RPBE//rev-vdW-DF2 predicts that the surface reaction HCl(ads) → Cl(ads) + H(ads) on tetragonal WSi2(112) (Si-terminated, N precoverage 7.2 nm⁻²) (periodic surface cell of 1.24 square nanometres) (remark: the saddle has no imaginary mode on a rigid slab; the surface itself rearranges) has a coverage-induced shift of the transition-state energy from its clean-surface value, both relative to the gas phase of -0.04 eV.
r2SCAN+rVV10//rev-vdW-DF2 gives the reaction HI* → H* + I* on Ru(0001) precovered with 1.9 (EtCp) per nm² (periodic surface cell of 1.59 square nanometres) (remark: the same calculation in rev-vdW-DF2 missed its lab check on clean surfaces' barriers; the clean surface's value is doubtful; the clean surface's cell may differ in width) a coverage-induced shift of the transition-state energy from its clean-surface value, both relative to the gas phase of 0.23 eV.
r2SCAN+rVV10//rev-vdW-DF2 predicts that the reaction Si3H8* → SiH3SiH2* + SiH3* on Ni/Si-terminated NiSi(111) precovered with 1.9 (EtCp) per nm² (1.54 nm² cell) (remark: the same calculation in rev-vdW-DF2 missed its lab check on clean surfaces' barriers; the barrier may be too high, as the path starts above the reactants' lowest state; the saddle has no imaginary mode on a rigid slab; an earlier saddle may be higher; the clean surface's value is doubtful; the clean surface's cell may differ in width) has a coverage-induced shift of the transition-state energy from its clean-surface value, both relative to the gas phase of 0.24 eV.
r2SCAN+rVV10//rev-vdW-DF2 predicts that the reaction CH3CH2OH* → CH2CH2OH* + H* on Mo(110) precovered with 2.3 (Cp) per nm² (1.75 nm² cell) (remark: the same calculation in rev-vdW-DF2 missed its lab check on clean surfaces' barriers; the clean surface's cell may differ in width) has a coverage-induced shift of the transition-state energy from its clean-surface value, both relative to the gas phase of 0.40 eV.
optB88-vdW//rev-vdW-DF2 predicts that the reaction Si2Cl6* → 2 SiCl3* on Si-terminated tetragonal MoSi2(112) precovered with 1.8 C6H6 per nm² (1.65 nm² cell) (remark: the same calculation in rev-vdW-DF2 missed its lab check on clean surfaces' barriers; the clean surface's value is doubtful; only an estimate, as no saddle converged; the clean surface's cell may differ in width; further bonds break past the saddle) has a coverage-induced shift of the transition-state energy from its clean-surface value, both relative to the gas phase of 0.31 eV.
rev-vdW-DF2 gives the reaction Ru(acac)2(CO)2* → Ru(acac)2(CO)* + CO* on Al-terminated RuAl(100) precovered with 1.9 CH3CH(CH2)CH3 per nm² (1.61 nm² cell, acac: acetylacetonate) (remark: this method missed its lab check on clean surfaces' barriers; it binds differently on the clean surface) a coverage-induced shift of the transition-state energy from its clean-surface value, both relative to the gas phase of -1.28 eV.
RPBE//rev-vdW-DF2 gives the reaction AlCl3* → AlCl2* + Cl* on Al/Rh-terminated RhAl(110) precovered with 5.9 Cl per nm² (periodic surface cell of 1.01 square nanometres) (remark: the saddle has no imaginary mode on a rigid slab; the layer rearranges into a higher form than its reference, and a lower one may exist) a coverage-induced shift of the transition-state energy from its clean-surface value, both relative to the gas phase of 1.90 eV.
rev-vdW-DF2 gives the reaction Ir(MeCp)(chd)* + O* → Ir(cyclo[C(CH2)CHCHCHCH])(chd)* + OH* on Ir(211) precovered with 7.7 O per nm² (1.82 nm² cell, chd: 1,3-cyclohexadiene) (remark: this method missed its lab check on clean surfaces' barriers; the barrier may be too low, as DFT didn't follow the whole path; it binds differently on the clean surface; the clean surface's cell may differ in width) a coverage-induced shift of the transition-state energy from its clean-surface value, both relative to the gas phase of 2.46 eV.
optB88-vdW//rev-vdW-DF2 predicts that the reaction Ta(CH3)3Cl2* → Ta(CH2)(CH3)2Cl2* + H* on Si-terminated TaSi2(10-12) precovered with 6.5 CH3 per nm² (1.53 nm² cell) (remark: the same calculation in rev-vdW-DF2 missed its lab check on clean surfaces' barriers; the surface itself rearranges; the layer rearranges into a higher form than its reference, and a lower one may exist; a lower path, on which other bonds change too, may exist; it binds differently on the clean surface) has a coverage-induced shift of the transition-state energy from its clean-surface value, both relative to the gas phase of 1.72 eV.
rev-vdW-DF2 predicts that Si2H6* → 2 SiH3* at the Co/Si-terminated CoSi(100) surface covered beforehand by 3.4 CO per square nanometre (periodic surface cell of 1.17 square nanometres) (remark: this method missed its lab check on clean surfaces' barriers; the clean surface's value is doubtful) has a coverage-induced shift of the transition-state energy from its clean-surface value, both relative to the gas phase of -0.04 eV.
optB88-vdW//rev-vdW-DF2 predicts that the reaction Rh(EtCp)(cod)* → Rh(cod)* + (EtCp)* on Rh(211) precovered with 1.1 (EtCp) per nm² (1.78 nm² cell, cod: 1,5-cyclooctadiene) (remark: the same calculation in rev-vdW-DF2 missed its lab check on clean surfaces' barriers; the clean surface was searched harder than the layer) has a coverage-induced shift of the transition-state energy from its clean-surface value, both relative to the gas phase of 0.25 eV.
rev-vdW-DF2 gives the reaction HCl* → Cl* + H* on Ni-terminated δ-Ni2Si(100) (axes b < a < c) precovered with 5.7 Cl per nm² (periodic surface cell of 1.05 square nanometres) (remark: this method missed its lab check on clean surfaces' barriers; the clean surface's value is doubtful) a coverage-induced shift of the transition-state energy from its clean-surface value, both relative to the gas phase of 0.04 eV.
RPBE//rev-vdW-DF2 gives the reaction Ni(dmap)2* → Ni(dmap)* + dmap* on Al/Ni-terminated NiAl(110) precovered with 4.9 C2H5 per nm² (1.64 nm² cell, dmap: 1-dimethylamino-2-propoxide) (remark: the layer rearranges into a higher form than its reference, and a lower one may exist; the clean surface was searched harder than the layer; the saddle is mainly another motion than the bond's breaking; it binds differently on the clean surface; DFT didn't follow the whole path; the clean surface's value is doubtful) a coverage-induced shift of the transition-state energy from its clean-surface value, both relative to the gas phase of 2.25 eV.
optB88-vdW//rev-vdW-DF2 predicts that the dissociation of adsorbed Ni(CH2CHCH2)2 into adsorbed Ni(CH2CHCH2)(CH2CHCH) and H on the Ni-covered, Si-terminated NiSi2(111) surface (15.6 Ni nm⁻²) (periodic surface cell of 1.15 square nanometres) (remark: the same calculation in rev-vdW-DF2 missed its lab check on clean surfaces' barriers; the barrier may be too low, as DFT didn't follow the whole path; it binds differently on the clean surface) has a coverage-induced shift of the transition-state energy from its clean-surface value, both relative to the gas phase of -0.15 eV.
optB88-vdW//rev-vdW-DF2 gives the reaction Ru(C6H6)* → Ru(cyclo[CCHCHCHCHCH])* + H* on Ru/Si-terminated CsCl-type RuSi(110) precovered with 14.4 Si per nm² (0.97 nm² cell) (remark: the same calculation in rev-vdW-DF2 missed its lab check on clean surfaces' barriers; the surface itself rearranges; the barrier may be too low, as DFT didn't follow the whole path; it binds differently on the clean surface) a coverage-induced shift of the transition-state energy from its clean-surface value, both relative to the gas phase of -0.58 eV.
RPBE//rev-vdW-DF2 gives the reaction SiHCl3* → SiHCl2* + Cl* on Si-terminated C54-TiSi2(111) precovered with 10.3 Cl per nm² (1.36 nm² cell) (remark: the layer has a lower arrangement that the search missed; the surface itself rearranges; counts from the reactant's rearranged layer; the top may be too high, as its layer is in a higher form than the reactant's; may include a further rebuilding of the surface; the clean surface's value is doubtful) a coverage-induced shift of the transition-state energy from its clean-surface value, both relative to the gas phase of 2.30 eV.
optB88-vdW//rev-vdW-DF2 gives the dissociation of adsorbed SiH2Cl2 into adsorbed SiHCl2 and H on the Br-covered, Si-terminated Mo3Si(110) surface (7.4 Br nm⁻²) (periodic surface cell of 1.35 square nanometres) (remark: the same calculation in rev-vdW-DF2 missed its lab check on clean surfaces' barriers; the saddle has no imaginary mode on a rigid slab; the layer rearranges into a higher form than its reference, and a lower one may exist; it binds differently on the clean surface) a coverage-induced shift of the transition-state energy from its clean-surface value, both relative to the gas phase of 2.18 eV.
rev-vdW-DF2 predicts that the dissociation of adsorbed SiHCl3 into adsorbed SiCl3 and H on the Br-covered, Si-terminated NbSi2(10-12) surface (6.5 Br nm⁻²) (periodic surface cell of 1.53 square nanometres) (remark: this method missed its lab check on clean surfaces' barriers; the barrier may be too high, as the path starts above the reactants' lowest state; the surface itself rearranges; the layer rearranges into a higher form than its reference, and a lower one may exist; the clean surface's value is doubtful) has a coverage-induced shift of the transition-state energy from its clean-surface value, both relative to the gas phase of 1.24 eV.
optB88-vdW//rev-vdW-DF2 gives the reaction SiH3N(CH3)2* → SiH2N(CH3)2* + H* on Si-terminated PtSi(011) (axes b < a < c) precovered with 3.8 PF3 per nm² (1.58 nm² cell) (remark: the same calculation in rev-vdW-DF2 missed its lab check on clean surfaces' barriers; counts from the reactant's rearranged layer) a coverage-induced shift of the transition-state energy from its clean-surface value, both relative to the gas phase of 0.48 eV.
r2SCAN+rVV10//rev-vdW-DF2 gives SiH3Cl* → SiH2Cl* + H* on Si-terminated RhSi(011) (MnP type, b < a < c) with 15.2 F nm⁻² preadsorbed (periodic surface cell of 1.58 square nanometres) (remark: the same calculation in rev-vdW-DF2 missed its lab check on clean surfaces' barriers; the layer has a lower arrangement that the search missed; the surface itself rearranges; counts from the reactant's rearranged layer; the top may be too high, as its layer is in a higher form than the reactant's; may include a further rebuilding of the surface; the layer is metastable; a lower path, on which other bonds change too, may exist; only an estimate, as no saddle converged; a reactant or product has no intact minimum; it binds differently on the clean surface) a coverage-induced shift of the transition-state energy from its clean-surface value, both relative to the gas phase of 1.87 eV.
RPBE//rev-vdW-DF2 predicts that bond scission in SiH3N(CH3)2* giving N(CH3)2* and SiH3* on the Si-terminated (111) facet of CoSi2 bearing 16.1 Si adatoms per nm² (periodic surface cell of 1.12 square nanometres) (remark: the clean surface's value is doubtful) has a coverage-induced shift of the transition-state energy from its clean-surface value, both relative to the gas phase of 0.05 eV.